Ca5InSi2 (space group Fmmm) / MGGAC (remark: doubtful: the average over energy may be far from the value at the Fermi level itself, and can even change the other way) / density of states within about 0.4 eV of the Fermi level: 0.549 states/eV per atom
Sc$_3$MnAl$_3$Si$_2$ (space group P$\bar{6}$2m), (10$\bar{1}$0)-oriented surface, slab thickness = 17.1 Å / PBEsol (remark: not the ground state) / work function: 3.42 eV
Nb2AlC MAX phase (space group P63/mmc), Ni substituting for Al, 1 in 8 / r²SCAN / density of states within about 0.4 eV of the Fermi level: 0.431 states/eV per atom
Ta$_3$Ru$_2$Al (space group P4/mmm), (110)-oriented surface, slab thickness = 8.4 Å / HSE06 / calculated band gap: 0.00 eV